Crystal	System	Theory	Result
AlN (aluminium nitride)	boron-for-aluminum substitution next to a native nitrogen interstitial, charge -1, Cs symmetry, local vibrational mode: the highest of 3, shared by the defect's N and B	DFT (r2SCAN)	KE(defect N)/KE(mode) 0.51; KE(defect B)/KE(mode) 0.32; fraction of the mode's kinetic energy on one N atom 1.49 Å from the defect N atom 0.14; angle between the c axis and the displacement of the defect N atom 73 deg
GaN (gallium mononitride)	aluminum-for-gallium substitution next to a gallium vacancy, charge -1, C1 symmetry, local vibrational mode: the 4th highest of 5, in a phonon gap	DFT (r2SCAN)	KE(defect Al)/KE(mode) 0.43; fractional contribution of a nearby nitrogen atom to the kinetic energy of the mode (greater of 2 such contributions) 0.07; squared amplitude of the normalized mass-weighted eigenvector on a Ga atom close to the defect 0.07; fractional contribution to the kinetic energy of the mode from one nitrogen atom located 1.90 Å from the defect aluminum 0.06; fractional contribution to the kinetic energy of the mode from one nitrogen atom located 1.91 Å from the defect aluminum 0.04; modal KE fraction (nearby N, lower value of 2) 0.02